Relaxed structures from a DFT study of interstitial F at the C core of the basal 30° Shockley partial in SiC (P63mc)

They can include metastable forms and reference structures, such as a clean host or a free molecule. Learned potentials proposed many of the starting structures, and made any amorphous part.

The defect in the dipole's cell (C448FSi448, charge -1), relaxed in r2SCAN:
897
Lattice="19.1785 -20.1684 -0.681 18.2296 20.1684 0.7312 0 0 12.3107" pbc="T T T"
Si 11.875 0.249 0.04
Si 20.818 -2.199 0.131
C 15.414 -0.33 0.074
C 17.267 -17.957 0.192
Si 20.834 -17.332 0.196
C 20.884 -15.441 0.25
C 20.898 -5.353 0.241
Si 19.105 -4.728 0.227
C 19.055 -2.833 0.155
C 24.433 -2.8 0.184
Si 15.494 -2.217 0.186
Si 26.209 -2.137 0.196
C 15.551 -15.434 0.285
Si 19.112 -14.809 0.26
C 19.139 -12.913 0.291
C 24.499 -12.925 0.315
Si 15.584 -12.287 0.325
Si 20.925 -12.29 0.292
C 15.592 -10.403 0.325
C 20.932 -10.398 0.302
Si 17.369 -9.771 0.301
Si 22.714 -9.763 0.323
C 17.362 -7.879 0.283
C 22.706 -7.861 0.317
Si 15.582 -7.258 0.297
Si 20.919 -7.244 0.283
C 15.564 -5.376 0.269
Si 13.782 -4.751 0.308
Si 24.474 -4.696 0.277
C 13.747 -2.864 0.267
Si 10.256 -2.294 0.326
C 13.805 -12.903 0.364
C 10.257 -10.39 0.428
C 26.287 -10.403 0.384
Si 12.036 -9.771 0.376
C 12.033 -7.891 0.356
Si 10.254 -7.278 0.419
Si 26.285 -7.213 0.392
C 10.252 -5.408 0.424
C 26.281 -5.3 0.358
Si 28.071 -9.77 0.451
C 28.067 -7.856 0.477
Si 8.482 -4.773 0.499
Si 29.895 -4.7 0.544
C 8.49 -2.897 0.543
C 31.673 -5.351 0.597
C 29.94 -2.802 0.604
Si 8.739 0.241 0.636
C 3.216 -2.845 0.668
Si 4.997 -2.219 0.654
Si 31.753 -2.192 0.69
C 5.062 -0.326 0.751
C 31.879 -0.297 0.837
Si 3.322 0.313 0.778
Si 35.419 0.321 0.838
Si 30.142 0.344 0.91
C 3.42 2.204 0.874
Si 7.049 2.786 0.935
C 8.829 2.137 0.983
C 30.202 2.242 1.025
Si 33.738 2.846 0.961
C 7.085 4.69 0.998
Si 5.303 5.338 0.966
Si 7.112 7.859 1.041
Si 28.48 2.972 1.142
Si 10.698 5.293 1.124
Si 32.017 5.375 1.069
C 10.69 7.213 1.125
C 28.49 4.828 1.163
Si 26.71 5.422 1.24
C 26.709 7.298 1.232
Si 12.473 7.85 1.207
Si 28.488 7.907 1.173
C 12.465 9.753 1.217
Si 24.927 10.402 1.229
C 24.929 12.281 1.225
Si 12.473 12.922 1.249
C 25 2.253 1.315
C 12.499 4.684 1.26
C 23.183 4.753 1.322
Si 16.076 5.347 1.328
Si 21.404 5.373 1.342
C 16.053 7.246 1.284
C 21.385 7.265 1.31
Si 17.828 7.875 1.305
Si 23.154 7.898 1.285
C 17.819 9.765 1.293
C 23.15 9.777 1.267
Si 14.249 10.388 1.262
Si 19.597 10.399 1.293
C 14.253 12.29 1.283
C 19.603 12.292 1.301
Si 17.828 12.915 1.309
Si 23.159 12.911 1.271
C 17.852 14.805 1.341
C 23.173 14.792 1.303
Si 16.081 15.438 1.34
Si 21.411 15.433 1.339
Si 25.074 0.353 1.436
C 14.35 2.19 1.42
C 19.71 2.216 1.427
Si 12.523 2.777 1.362
Si 17.919 2.836 1.425
Si 23.224 2.865 1.371
C 17.867 4.726 1.358
C 16.13 17.334 1.401
Si 17.921 17.964 1.419
C 23.345 -0.297 1.525
Si 19.809 0.321 1.533
C 17.999 19.859 1.497
C 18.065 -0.321 1.572
Si 14.47 0.293 1.59
C 19.927 -17.958 1.721
Si 18.165 -17.328 1.74
C 16.397 -2.846 1.728
C 21.732 -2.822 1.693
Si 18.151 -2.209 1.683
Si 23.501 -2.181 1.688
C 12.725 -0.348 1.672
C 18.213 -15.439 1.794
Si 16.445 -14.805 1.824
Si 21.791 -14.815 1.798
C 21.817 -12.915 1.829
Si 18.251 -12.289 1.834
C 18.26 -10.401 1.839
Si 20.039 -9.767 1.838
C 14.694 -7.88 1.845
C 20.031 -7.872 1.824
Si 18.248 -7.251 1.815
C 18.227 -5.365 1.778
C 23.582 -5.334 1.819
Si 16.441 -4.737 1.79
Si 21.782 -4.718 1.774
C 27.207 -2.721 1.816
Si 12.839 -2.215 1.802
C 16.47 -12.913 1.854
Si 12.923 -12.273 1.914
Si 23.606 -12.294 1.851
C 12.928 -10.397 1.906
C 23.609 -10.396 1.869
Si 14.702 -9.769 1.866
Si 25.394 -9.761 1.914
C 25.388 -7.848 1.92
Si 12.912 -7.26 1.882
Si 23.598 -7.231 1.861
C 12.895 -5.376 1.865
Si 11.116 -4.738 1.945
Si 27.191 -4.655 1.903
Si 9.365 -9.771 1.975
C 9.362 -7.897 1.962
Si 7.59 -7.271 2.023
Si 28.966 -7.225 2.034
C 7.598 -5.398 2.047
C 11.071 -2.811 1.953
F 10.278 0.123 1.97
C 28.976 -5.318 2.051
Si 5.838 -4.746 2.107
Si 7.658 -2.243 2.124
Si 29.052 -2.16 2.144
Si 32.581 -4.723 2.16
C 5.87 -2.858 2.167
C 32.631 -2.825 2.228
Si 2.347 -2.208 2.218
C 7.774 -0.363 2.213
Si 34.431 -2.201 2.267
C 2.414 -0.313 2.296
Si 0.665 0.319 2.318
Si 6.014 0.284 2.284
Si 27.636 0.55 2.347
C 34.519 -0.306 2.366
Si 32.761 0.329 2.402
C 6.116 2.178 2.444
Si 4.343 2.82 2.431
C 29.274 -0.293 2.455
C 32.844 2.219 2.496
C 4.39 4.715 2.488
Si 9.782 2.728 2.614
Si 31.092 2.862 2.566
C 9.789 4.653 2.629
C 31.124 4.75 2.614
Si 8 5.309 2.56
C 8.006 7.224 2.586
C 27.62 2.369 2.705
Si 29.37 5.42 2.694
C 29.376 7.296 2.703
Si 9.793 7.847 2.654
C 9.787 9.755 2.68
Si 11.57 10.39 2.746
Si 25.852 2.919 2.824
C 25.828 4.792 2.798
Si 13.394 5.326 2.802
Si 24.054 5.398 2.845
C 13.376 7.232 2.761
C 24.044 7.283 2.821
Si 15.154 7.864 2.811
Si 20.494 7.885 2.846
Si 25.818 7.905 2.777
C 15.145 9.759 2.807
C 20.486 9.771 2.83
C 25.816 9.778 2.759
Si 16.926 10.394 2.83
Si 22.262 10.404 2.81
C 11.57 12.3 2.773
C 16.932 12.291 2.843
C 22.267 12.291 2.813
Si 15.153 12.914 2.831
Si 20.496 12.916 2.841
C 11.617 2.161 2.911
C 22.359 2.23 2.929
Si 15.239 2.82 2.948
C 15.193 4.714 2.868
C 20.529 4.736 2.893
Si 18.745 5.36 2.89
C 18.722 7.255 2.85
C 15.178 14.807 2.863
C 20.516 14.802 2.872
Si 18.749 15.436 2.889
C 18.793 17.33 2.947
C 26.056 -0.247 2.99
Si 22.447 0.335 3.045
C 17.043 2.207 2.974
Si 20.578 2.848 2.951
C 15.416 -0.333 3.129
C 20.703 -0.311 3.091
Si 17.153 0.31 3.088
C 19.053 -2.834 3.236
Si 20.815 -2.199 3.211
Si 11.679 0.243 3.222
C 17.267 -17.956 3.269
Si 20.834 -17.333 3.272
C 20.885 -15.441 3.327
Si 19.112 -14.809 3.337
C 15.565 -5.376 3.344
C 20.897 -5.354 3.32
Si 19.105 -4.728 3.306
C 13.747 -2.867 3.329
C 24.45 -2.787 3.26
Si 15.492 -2.219 3.255
Si 26.237 -2.118 3.28
C 15.551 -15.434 3.362
C 13.806 -12.903 3.441
C 19.139 -12.913 3.368
C 24.498 -12.923 3.392
Si 15.584 -12.287 3.4
Si 20.925 -12.29 3.369
C 15.592 -10.403 3.399
C 20.931 -10.398 3.38
Si 17.369 -9.771 3.378
Si 22.714 -9.764 3.401
C 12.033 -7.891 3.432
C 17.363 -7.879 3.359
C 22.706 -7.862 3.395
Si 15.582 -7.258 3.374
Si 20.918 -7.244 3.361
C 26.283 -5.3 3.434
Si 13.783 -4.752 3.381
Si 24.48 -4.69 3.355
C 10.257 -10.389 3.505
C 26.288 -10.403 3.463
Si 12.036 -9.771 3.451
Si 28.071 -9.77 3.529
Si 10.253 -7.279 3.484
Si 26.285 -7.212 3.469
C 10.249 -5.411 3.491
C 28.067 -7.856 3.554
Si 8.477 -4.782 3.586
Si 29.894 -4.701 3.626
C 8.47 -2.913 3.65
Si 10.225 -2.292 3.62
C 31.672 -5.351 3.675
C 3.216 -2.844 3.741
C 29.936 -2.804 3.694
Si 4.998 -2.218 3.724
Si 31.748 -2.188 3.775
C 5.067 -0.325 3.802
Si 3.323 0.312 3.84
C 31.859 -0.293 3.933
Si 8.587 0.25 3.853
Si 35.421 0.321 3.916
C 3.422 2.204 3.95
Si 30.102 0.352 4.005
Si 7.036 2.798 4.02
Si 33.739 2.846 4.039
Si 5.3 5.341 4.043
C 8.809 2.137 4.082
C 30.204 2.24 4.109
C 7.079 4.696 4.076
Si 32.018 5.376 4.147
Si 7.111 7.859 4.119
Si 28.474 2.929 4.229
C 28.486 4.803 4.245
Si 10.701 5.294 4.198
C 10.691 7.213 4.202
C 10.194 -0.507 4.288
C 12.506 4.693 4.335
Si 26.712 5.416 4.319
C 26.71 7.295 4.309
Si 12.473 7.85 4.285
Si 28.487 7.909 4.25
C 12.465 9.753 4.295
C 23.15 9.777 4.344
Si 14.249 10.388 4.34
Si 24.927 10.403 4.305
C 24.929 12.283 4.3
Si 12.472 12.921 4.327
Si 23.159 12.911 4.347
C 25 2.262 4.389
Si 12.538 2.792 4.422
Si 23.225 2.866 4.446
C 17.866 4.725 4.436
C 23.183 4.754 4.399
Si 16.075 5.346 4.406
Si 21.405 5.374 4.419
C 16.053 7.245 4.362
C 21.385 7.266 4.387
Si 17.827 7.875 4.383
Si 23.154 7.898 4.362
C 17.818 9.765 4.371
Si 19.597 10.399 4.371
C 14.253 12.291 4.36
C 19.603 12.292 4.379
Si 17.828 12.915 4.387
C 17.852 14.804 4.419
C 23.173 14.792 4.376
Si 16.081 15.438 4.417
Si 21.41 15.433 4.414
Si 25.114 0.37 4.497
C 14.361 2.192 4.493
C 19.707 2.216 4.506
Si 17.916 2.834 4.504
C 16.131 17.333 4.478
Si 17.922 17.964 4.496
C 23.366 -0.289 4.586
Si 14.515 0.293 4.646
Si 19.799 0.32 4.613
C 17.999 19.859 4.576
C 12.828 -0.367 4.719
C 18.048 -0.32 4.653
C 19.93 -17.959 4.799
Si 18.166 -17.329 4.817
C 16.387 -2.843 4.807
C 21.736 -2.82 4.768
Si 18.144 -2.208 4.761
Si 23.506 -2.174 4.76
C 18.213 -15.439 4.871
Si 16.445 -14.805 4.902
Si 21.789 -14.811 4.876
C 16.469 -12.912 4.932
C 21.816 -12.913 4.907
Si 18.251 -12.289 4.912
Si 23.606 -12.295 4.929
C 18.259 -10.401 4.917
C 23.61 -10.396 4.947
Si 14.707 -9.775 4.944
Si 20.038 -9.768 4.916
C 14.706 -7.894 4.923
C 20.03 -7.872 4.901
Si 18.246 -7.251 4.893
Si 23.598 -7.231 4.937
C 12.928 -5.419 4.941
C 18.224 -5.364 4.856
C 23.584 -5.335 4.893
Si 16.436 -4.736 4.868
Si 21.785 -4.716 4.85
C 27.198 -2.731 4.897
Si 12.871 -2.247 4.873
Si 12.924 -12.273 4.99
C 12.928 -10.396 4.983
Si 25.394 -9.761 4.992
C 9.365 -7.89 5.039
C 25.388 -7.847 4.998
Si 12.93 -7.283 4.959
Si 11.154 -4.833 5.018
Si 27.189 -4.659 4.982
C 11.168 -3.01 5.029
Si 9.366 -9.768 5.053
Si 7.589 -7.274 5.101
Si 28.965 -7.227 5.112
C 7.59 -5.404 5.127
C 28.973 -5.322 5.13
Si 5.83 -4.753 5.186
Si 32.583 -4.724 5.237
C 5.841 -2.869 5.248
Si 7.602 -2.245 5.206
Si 29.022 -2.148 5.223
C 32.636 -2.828 5.304
Si 2.353 -2.208 5.296
Si 34.433 -2.201 5.344
C 7.602 -0.355 5.319
C 2.429 -0.312 5.375
C 34.525 -0.306 5.441
Si 0.671 0.318 5.396
Si 5.922 0.303 5.377
C 29.162 -0.263 5.516
Si 32.773 0.331 5.471
C 6.096 2.19 5.526
Si 4.332 2.831 5.511
C 32.847 2.221 5.573
Si 31.096 2.864 5.64
C 4.385 4.722 5.567
Si 8.003 5.306 5.636
Si 9.798 2.73 5.682
C 9.796 4.65 5.703
C 31.126 4.752 5.691
C 8.008 7.221 5.663
Si 9.793 7.846 5.731
C 27.592 2.373 5.778
Si 29.371 5.422 5.763
C 13.376 7.231 5.841
C 29.377 7.297 5.777
C 9.787 9.755 5.758
C 25.816 9.78 5.836
Si 11.57 10.39 5.824
C 10.236 -0.531 5.946
Si 25.838 2.929 5.899
C 15.191 4.712 5.948
C 25.822 4.798 5.877
Si 13.393 5.325 5.881
Si 24.051 5.401 5.922
C 18.723 7.255 5.928
C 24.042 7.285 5.899
Si 15.154 7.864 5.889
Si 20.494 7.885 5.924
Si 25.818 7.906 5.854
C 15.144 9.759 5.885
C 20.487 9.771 5.908
Si 16.925 10.393 5.907
Si 22.263 10.404 5.888
C 11.569 12.3 5.851
C 16.932 12.291 5.921
C 22.269 12.292 5.89
Si 15.153 12.914 5.909
Si 20.496 12.916 5.918
C 15.179 14.806 5.941
C 20.517 14.802 5.95
C 25.949 -0.285 6.046
C 11.637 2.151 5.954
C 22.363 2.23 6.006
Si 15.235 2.818 6.027
Si 20.58 2.847 6.028
C 20.53 4.736 5.97
Si 18.746 5.36 5.967
Si 18.75 15.437 5.967
C 18.795 17.331 6.025
Si 22.459 0.336 6.112
Si 27.59 0.554 6.141
C 17.039 2.206 6.056
C 15.395 -0.33 6.231
C 20.712 -0.311 6.164
Si 11.869 0.255 6.186
Si 17.142 0.31 6.18
C 17.267 -17.957 6.348
C 19.055 -2.834 6.311
C 24.433 -2.8 6.339
Si 15.49 -2.217 6.342
Si 20.819 -2.199 6.286
Si 20.833 -17.332 6.352
C 15.551 -15.434 6.441
C 20.885 -15.441 6.405
Si 19.112 -14.809 6.415
C 19.14 -12.913 6.446
Si 20.925 -12.29 6.447
C 17.362 -7.879 6.438
Si 20.919 -7.244 6.438
C 15.564 -5.376 6.424
C 20.898 -5.353 6.396
Si 19.106 -4.728 6.382
Si 24.474 -4.697 6.433
C 13.744 -2.865 6.424
Si 26.209 -2.137 6.351
C 13.805 -12.903 6.519
C 24.501 -12.927 6.47
Si 15.584 -12.287 6.48
C 15.592 -10.404 6.479
C 20.932 -10.398 6.458
C 26.288 -10.404 6.54
Si 12.037 -9.773 6.53
Si 17.369 -9.771 6.457
Si 22.714 -9.763 6.479
C 12.034 -7.894 6.51
C 22.706 -7.861 6.472
Si 15.582 -7.259 6.452
Si 26.285 -7.213 6.547
C 26.281 -5.3 6.514
Si 13.782 -4.753 6.463
Si 10.253 -2.326 6.509
C 10.257 -10.391 6.582
Si 28.071 -9.77 6.607
C 28.067 -7.856 6.633
Si 10.253 -7.284 6.572
C 10.249 -5.417 6.577
Si 8.479 -4.784 6.654
Si 29.895 -4.7 6.699
C 8.484 -2.91 6.698
C 31.673 -5.351 6.753
C 3.216 -2.845 6.824
C 29.94 -2.802 6.759
Si 4.997 -2.219 6.81
Si 31.753 -2.192 6.846
Si 8.661 0.239 6.768
C 5.062 -0.326 6.912
Si 3.32 0.312 6.937
C 31.879 -0.297 6.992
Si 35.419 0.321 6.994
C 3.421 2.204 7.03
Si 30.142 0.344 7.066
C 8.845 2.113 7.147
Si 7.05 2.783 7.094
Si 33.738 2.846 7.117
Si 5.304 5.336 7.121
C 30.202 2.242 7.181
C 7.089 4.684 7.152
Si 32.017 5.375 7.225
Si 7.112 7.858 7.196
Si 28.48 2.972 7.297
C 28.49 4.828 7.318
Si 10.698 5.291 7.277
C 10.69 7.21 7.28
Si 28.487 7.906 7.328
C 12.498 4.682 7.414
Si 26.71 5.421 7.396
C 16.054 7.246 7.439
C 26.708 7.298 7.387
Si 12.473 7.85 7.362
Si 23.154 7.898 7.44
C 12.465 9.753 7.372
C 17.819 9.765 7.448
C 23.15 9.777 7.422
Si 14.249 10.388 7.418
Si 19.597 10.399 7.449
Si 24.927 10.401 7.383
C 14.253 12.29 7.438
C 24.929 12.281 7.379
Si 12.472 12.922 7.404
Si 23.159 12.91 7.426
C 25 2.253 7.47
Si 12.521 2.779 7.506
Si 23.224 2.865 7.526
C 17.867 4.726 7.513
C 23.183 4.753 7.477
Si 16.077 5.347 7.482
Si 21.405 5.373 7.498
C 21.385 7.265 7.465
Si 17.828 7.875 7.46
C 19.604 12.292 7.456
Si 17.828 12.915 7.465
C 17.852 14.805 7.496
C 23.173 14.792 7.458
Si 16.081 15.438 7.495
Si 21.41 15.432 7.494
Si 25.074 0.353 7.591
C 14.343 2.188 7.575
C 19.709 2.216 7.582
Si 17.918 2.836 7.58
C 16.13 17.334 7.557
Si 17.921 17.964 7.574
C 18.063 -0.322 7.724
C 23.345 -0.297 7.68
Si 14.454 0.294 7.746
Si 19.808 0.32 7.687
C 17.998 19.859 7.653
C 21.732 -2.823 7.848
Si 18.151 -2.209 7.837
Si 23.502 -2.182 7.843
C 12.673 -0.355 7.837
C 19.927 -17.959 7.876
Si 18.165 -17.329 7.895
C 18.213 -15.439 7.949
C 18.227 -5.365 7.933
Si 16.441 -4.738 7.944
Si 21.783 -4.718 7.929
C 16.397 -2.847 7.882
Si 16.445 -14.805 7.979
Si 21.792 -14.816 7.953
C 16.47 -12.913 8.01
C 21.818 -12.916 7.984
Si 18.251 -12.289 7.99
Si 23.607 -12.295 8.006
C 18.26 -10.402 7.994
C 23.609 -10.397 8.024
Si 14.703 -9.771 8.021
Si 20.038 -9.768 7.993
C 14.696 -7.882 8.001
C 20.031 -7.872 7.979
Si 12.914 -7.266 8.037
Si 18.248 -7.252 7.97
Si 23.598 -7.231 8.016
C 12.898 -5.384 8.02
C 23.583 -5.335 7.974
C 27.207 -2.721 7.971
Si 12.832 -2.235 7.956
Si 12.923 -12.274 8.069
C 12.928 -10.398 8.061
Si 9.364 -9.773 8.13
Si 25.394 -9.761 8.069
C 9.362 -7.9 8.118
C 25.388 -7.848 8.075
Si 11.117 -4.763 8.099
Si 27.191 -4.655 8.059
C 11.075 -2.851 8.108
Si 7.59 -7.275 8.179
Si 28.966 -7.225 8.19
C 7.597 -5.403 8.203
C 28.976 -5.318 8.207
Si 5.839 -4.748 8.263
Si 32.581 -4.723 8.316
C 5.872 -2.857 8.323
Si 7.663 -2.258 8.279
Si 29.052 -2.16 8.299
C 32.631 -2.825 8.384
Si 2.347 -2.208 8.374
Si 34.431 -2.201 8.423
C 7.81 -0.368 8.363
Si 6.021 0.285 8.44
C 2.414 -0.313 8.453
C 34.518 -0.306 8.522
Si 0.665 0.319 8.474
Si 27.636 0.55 8.503
C 29.274 -0.293 8.61
Si 32.761 0.329 8.558
C 6.122 2.175 8.601
Si 4.343 2.818 8.587
C 4.393 4.713 8.644
C 32.844 2.219 8.651
Si 31.092 2.862 8.721
Si 8.002 5.305 8.716
C 8.008 7.221 8.741
Si 9.781 2.72 8.775
C 9.792 4.644 8.782
C 31.124 4.75 8.77
Si 29.37 5.42 8.849
Si 9.793 7.846 8.809
C 9.787 9.755 8.835
C 27.62 2.369 8.86
C 13.376 7.229 8.916
C 29.376 7.296 8.859
Si 25.818 7.905 8.933
C 25.815 9.777 8.915
Si 11.569 10.39 8.902
C 11.569 12.3 8.928
C 11.61 2.133 9.049
Si 25.852 2.918 8.98
C 15.193 4.713 9.022
C 20.529 4.736 9.048
C 25.828 4.792 8.953
Si 13.394 5.324 8.955
Si 18.745 5.36 9.045
Si 24.054 5.398 9
C 18.722 7.255 9.006
C 24.043 7.282 8.976
Si 15.154 7.863 8.966
Si 20.494 7.885 9.002
C 15.144 9.758 8.963
C 20.486 9.771 8.986
Si 16.925 10.393 8.985
Si 22.263 10.404 8.966
C 16.932 12.291 8.999
C 22.268 12.291 8.968
Si 15.153 12.914 8.987
Si 20.496 12.916 8.996
C 15.178 14.807 9.018
C 20.516 14.802 9.028
Si 18.749 15.436 9.045
C 26.056 -0.247 9.145
C 17.041 2.206 9.129
C 22.359 2.23 9.084
Si 15.238 2.821 9.103
Si 20.578 2.848 9.106
C 18.793 17.33 9.103
C 20.704 -0.311 9.245
Si 17.153 0.31 9.239
Si 22.448 0.335 9.2
C 15.412 -0.335 9.278
C 17.267 -17.956 9.425
Si 20.835 -17.334 9.427
C 19.053 -2.834 9.39
C 24.45 -2.787 9.416
Si 15.494 -2.221 9.408
Si 20.816 -2.199 9.366
Si 26.237 -2.118 9.435
Si 11.797 0.246 9.432
C 15.551 -15.434 9.518
C 20.886 -15.442 9.482
Si 19.113 -14.809 9.493
C 19.14 -12.913 9.523
C 24.499 -12.924 9.548
Si 20.925 -12.29 9.524
C 20.932 -10.398 9.535
Si 17.369 -9.771 9.534
C 17.363 -7.88 9.515
Si 15.583 -7.26 9.53
Si 20.918 -7.244 9.516
C 15.565 -5.377 9.499
C 20.897 -5.354 9.475
Si 13.784 -4.757 9.536
Si 19.105 -4.728 9.461
Si 24.48 -4.69 9.51
C 13.749 -2.87 9.482
C 13.806 -12.903 9.597
Si 15.585 -12.287 9.556
C 15.593 -10.404 9.554
C 26.288 -10.404 9.618
Si 12.037 -9.773 9.607
Si 22.714 -9.764 9.556
C 12.034 -7.894 9.588
C 22.706 -7.862 9.55
Si 10.253 -7.286 9.642
Si 26.285 -7.213 9.624
C 10.248 -5.42 9.648
C 26.283 -5.3 9.59
C 10.256 -10.389 9.661
Si 28.071 -9.77 9.684
C 28.067 -7.856 9.71
Si 8.477 -4.789 9.742
Si 10.234 -2.325 9.741
C 31.672 -5.351 9.831
Si 29.894 -4.701 9.782
C 8.474 -2.92 9.805
C 29.936 -2.804 9.849
C 3.218 -2.844 9.896
Si 5.001 -2.219 9.881
Si 31.748 -2.188 9.93
C 5.079 -0.326 9.956
Si 3.329 0.311 9.995
Si 8.592 0.253 10.006
C 31.859 -0.293 10.089
Si 35.421 0.321 10.072
C 3.423 2.203 10.104
Si 30.102 0.352 10.161
C 8.814 2.134 10.241
Si 7.038 2.796 10.181
Si 33.738 2.846 10.194
C 7.082 4.693 10.232
Si 5.301 5.34 10.2
C 10.225 -0.522 10.277
C 30.204 2.24 10.265
Si 32.018 5.375 10.302
Si 7.112 7.858 10.274
Si 28.474 2.928 10.384
C 28.486 4.803 10.4
Si 10.7 5.293 10.354
C 10.691 7.211 10.356
Si 12.473 7.849 10.439
Si 28.487 7.908 10.406
C 12.465 9.753 10.45
C 25 2.262 10.544
C 12.504 4.686 10.486
Si 26.712 5.416 10.474
C 16.053 7.245 10.517
C 21.385 7.265 10.542
C 26.709 7.295 10.465
Si 17.827 7.875 10.538
Si 23.154 7.898 10.517
C 17.818 9.765 10.526
C 23.15 9.777 10.499
Si 14.249 10.388 10.495
Si 19.597 10.399 10.526
Si 24.927 10.402 10.461
C 14.253 12.29 10.516
C 19.603 12.292 10.534
C 24.929 12.282 10.457
Si 12.472 12.921 10.482
Si 17.828 12.915 10.543
Si 23.16 12.911 10.503
C 23.174 14.792 10.532
C 14.361 2.191 10.648
Si 12.534 2.787 10.585
Si 23.225 2.866 10.601
C 17.866 4.725 10.591
C 23.183 4.754 10.554
Si 16.075 5.346 10.561
Si 21.405 5.373 10.575
C 17.852 14.804 10.574
Si 16.081 15.438 10.573
Si 21.411 15.433 10.57
C 16.131 17.333 10.634
C 23.365 -0.289 10.741
Si 25.114 0.37 10.652
C 19.708 2.216 10.66
Si 17.916 2.834 10.659
Si 17.921 17.964 10.652
C 17.999 19.859 10.731
C 18.051 -0.32 10.804
Si 14.542 0.295 10.81
Si 19.801 0.32 10.766
C 21.736 -2.82 10.923
Si 18.145 -2.208 10.915
Si 23.506 -2.174 10.915
C 12.856 -0.366 10.885
C 19.93 -17.96 10.954
Si 18.166 -17.33 10.972
C 18.214 -15.439 11.027
Si 21.789 -14.812 11.032
Si 18.246 -7.252 11.048
C 18.224 -5.364 11.011
C 23.584 -5.335 11.048
Si 16.437 -4.736 11.023
Si 21.785 -4.716 11.006
C 16.388 -2.844 10.96
Si 12.876 -2.257 11.029
Si 16.445 -14.805 11.057
C 16.469 -12.912 11.088
C 21.816 -12.913 11.062
Si 12.924 -12.273 11.146
Si 18.251 -12.289 11.067
Si 23.606 -12.295 11.085
C 12.929 -10.396 11.139
C 18.259 -10.402 11.072
C 23.609 -10.396 11.102
Si 14.707 -9.776 11.099
Si 20.038 -9.768 11.071
Si 25.394 -9.761 11.147
C 14.706 -7.894 11.078
C 20.03 -7.872 11.057
Si 12.93 -7.284 11.115
Si 23.598 -7.231 11.092
C 12.93 -5.42 11.097
Si 27.189 -4.659 11.137
C 27.198 -2.731 11.052
Si 9.366 -9.768 11.209
C 9.365 -7.89 11.198
C 25.388 -7.847 11.153
Si 11.155 -4.835 11.173
C 11.171 -3.011 11.17
Si 7.589 -7.273 11.259
Si 28.965 -7.227 11.267
C 7.591 -5.403 11.285
C 28.973 -5.322 11.285
Si 5.831 -4.752 11.342
Si 32.583 -4.724 11.392
C 5.844 -2.869 11.403
Si 7.606 -2.238 11.362
Si 29.022 -2.148 11.378
C 32.636 -2.828 11.459
Si 2.353 -2.208 11.451
Si 34.433 -2.201 11.499
C 7.625 -0.355 11.472
C 2.431 -0.313 11.527
Si 0.672 0.318 11.55
Si 5.941 0.3 11.535
C 34.525 -0.306 11.597
Si 32.773 0.331 11.627
C 29.162 -0.263 11.671
C 6.095 2.189 11.68
C 32.847 2.221 11.729
Si 4.333 2.829 11.666
C 4.386 4.721 11.722
Si 9.796 2.732 11.846
Si 31.096 2.864 11.796
C 31.126 4.752 11.846
Si 8.004 5.307 11.794
C 8.008 7.222 11.819
C 10.254 -0.51 11.942
C 27.591 2.373 11.933
C 9.798 4.654 11.858
Si 29.371 5.422 11.919
C 29.377 7.297 11.933
Si 9.794 7.846 11.887
C 9.787 9.755 11.913
C 25.822 4.798 12.033
Si 13.392 5.321 12.037
C 13.375 7.228 11.995
Si 15.153 7.863 12.044
Si 25.818 7.906 12.01
C 15.144 9.758 12.04
C 25.817 9.78 11.992
Si 11.57 10.39 11.979
Si 22.263 10.404 12.043
C 11.569 12.3 12.006
C 22.268 12.292 12.045
C 11.64 2.15 12.115
Si 25.838 2.929 12.054
C 15.191 4.713 12.103
C 20.53 4.736 12.125
Si 18.746 5.36 12.122
Si 24.051 5.401 12.078
C 18.722 7.255 12.083
C 24.042 7.285 12.054
Si 20.494 7.885 12.079
C 20.487 9.771 12.063
Si 16.925 10.393 12.063
C 16.932 12.29 12.076
Si 15.153 12.914 12.064
Si 20.496 12.916 12.073
C 15.179 14.806 12.096
C 20.517 14.802 12.105
Si 18.75 15.437 12.122
C 25.949 -0.285 12.201
C 17.041 2.207 12.21
C 22.363 2.23 12.161
Si 15.236 2.82 12.186
Si 20.58 2.847 12.184
C 18.796 17.331 12.18
C 20.711 -0.311 12.319
Si 17.153 0.311 12.334
Si 22.459 0.336 12.268
Si 27.59 0.554 12.297
